Computed values

When L10 FePd in P4/mmm is calculated with DFT-PBE, the bulk modulus is 168 GPa.

We ran EAM (force field) on Al3Cu4Ag3 in P3m1, no. 156 and found that its bulk modulus is 111 GPa.

We ran PET-MAD-S 1.6 (machine-learned potential) on AlGaInN3 in Cm, no. 8 and found that its bulk modulus is 179 GPa.

When GeSi3 in Fmm2 is calculated with GFN1-xTB (tight binding), the bulk modulus is 75 GPa.

When Ni6SiS2 in I4mm, no. 107 is calculated with PET-OMat-S (machine-learned potential), the bulk modulus is 149 GPa.

We ran PET-MAD-S 1.6 (machine-learned potential) on MoSeTe in Pmn21 and found that its bulk modulus is 95 GPa.

When bct indium metal is calculated with PBE+D3(BJ), the bulk modulus is 42 GPa. As measured, it has a bulk modulus of 41.1 GPa (300 K).

We ran SevenNet-0 (machine-learned potential) on Ni2RuIrSi4 in Pm, no. 6 and found that its bulk modulus is 190 GPa.